Simulation summary

We ran r²SCAN on the (101) surface of Zr8Sn (I4/mmm) (ending in Zr2Sn over 3 Zr) and found that its electron work function is 3.84 eV.
We ran r²SCAN on a (001) slab of InRhO$_{3}$ perovskite (terminated by 2 O over O) and found that its outward displacement of the outermost O atoms relative to the slab centre is -0.19 angstrom.
We ran HSE06 on Rh on Ti's site in rutile TiO2 (P42/mnm) and found that its emission bandwidth at 300 K for electron capture by a center of charge 0 is 0.60 eV.
When O at the F position next to Y at the Ca position in α-CaF$_{2}$ is calculated with HSE06 (remark: the host may rearrange around O_F–Y_Ca(+2)), the total spin moment for q = +2 is 0 Bohr magnetons.